Computed values

r²SCAN gives the neutral point defect $\mathrm{V_{Ti}}$ in TiO(SO$_{4}$) [C2/c] (Wyckoff position 4e at (0, 0.09, 0.25), Ti-rich limit) an E$_{f}$ (unrelaxed) of 17.78 eV and a total magnetic moment change ΔM of 2 μ_B.

r²SCAN predicts that Fe$_{2}$Si(0001) [P-3m1] (outermost layer Si, subsurface Fe) has an E$_{vac}$ − E$_{F}$ of 4.64 eV.

HSE06 gives the (001) surface of C2H4O6P2Sn2 [P21/c] (ending in Sn over O, HO, H, P, C, O and Sn, from the bulk band edges) an electron affinity χ of 0.30 eV.

r²SCAN predicts that the $\mathrm{V_{Ga}}$–$\mathrm{V_{As}}$ center in zinc-blende GaAs has an ε(+/0) − E$_{v}$ of 0.03 eV and an ε(0/2-) − E$_{v}$ of 0.51 eV.

r²SCAN predicts that Al on Ti's site next to a vacancy of O in rutile TiO2 [P42/mnm] (remark: sensitive to the host's soft mode) has a minimum energy found with respect to the nearest pair for charge +1 and defect–defect distance 3.49 Å of 0.18 eV, a minimum energy found with respect to the nearest pair for charge +1 and defect–defect distance 3.56 Å of 0.19 eV, a minimum energy found with respect to the nearest pair for charge +1 and defect–defect distance 4.08 Å of 0.26 eV, a minimum energy found with respect to the nearest pair for charge +1 and defect–defect distance 4.52 Å of 0.18 eV and a minimum energy found with respect to the nearest pair for charge +1 and defect–defect distance 4.57 Å of 0.20 eV.

HSE06 gives GdP$_{5}$(010) [P2$_{1}$/m] (outermost layer P, subsurface P, P and P, from the bulk band edges) an ionization potential of 5.48 eV.

r2SCAN+U gives CoTa$_{2}$O$_{6}$(110) [P4$_{2}$/mnm] (outermost layer 2 O, subsurface O) an E$_{surf}$ of 1.14 J/m².

r²SCAN predicts that LiSi$_{2}$B(001) [P4$_{2}$/nmc] (outermost layer Li, subsurface Si) has an E$_{surf}$ of 1.56 J/m².

r2SCAN+rVV10 gives CdIn$_{2}$SiAs$_{4}$(110) [I-42m] (outermost layer CdSiAs$_{2}$, subsurface As and, on the other side, outermost layer As, subsurface 2 In) a surface energy γ̄ (mean of top and bottom surfaces) of 0.74 J/m² and a mean direction-averaged surface stress (tensile positive) of 0.7 N/m.

r²SCAN gives Zr$_{8}$C$_{2}$N$_{3}$(001) [C2/m] (outermost layer 2 Zr, subsurface C$_{2}$N) an E$_{vac}$ − E$_{F}$ of 2.93 eV.

r2SCAN+rVV10 gives PbTe$_{3}$(001) [P4/mmm] (outermost layer a half-occupied layer of PbTe, subsurface 2 Te) an E$_{surf}$ of 0.40 J/m².

r2SCAN with HSE06 band edges predicts that the point defect $\mathrm{Co_{Cu}}$ in AgCuAl$_{2}$Se$_{4}$ [I-42m] (remark: further charges may be stable) has an ε(+/0) − E$_{v}$ of 0.96 eV and an E$_{c}$ − ε(+/0) of 0.78 eV.

HSE06 predicts that the $\mathrm{H_{i}}$–$\mathrm{Ag_{Cd}}$ center in zinc-blende CdTe (remark: shallow levels aren't counted) has an only thermodynamically stable charge state of 0 e.

r²SCAN gives a self-localized hole in Ba$_{3}$As$_{2}$P$_{4}$O$_{16}$ [C2/c] an E$_{ST}$ of 1.01 eV, a level energy relative to the VBM (E − E$_{VBM}$) of 2.45 eV and a lattice deformation energy of 1.44 eV.

r²SCAN gives a dilute As dopant in H-phase Ti$_{2}$AlN (remark: it replaces Al; with a chemical potential of -0.78 eV for the replaced atom) an E$_{sol}$ relative to the pure solute element of -1.08 eV.

r2SCAN with HSE06 band edges gives the point defect $\mathrm{Ge_{Cu}}$ in stannite Cu$_{2}$CdGeSe$_{4}$ (under the most favorable growth conditions for the defect) (remark: further charges may be stable) a defect formation energy E^f for a mid-gap Fermi level of 1.29 eV.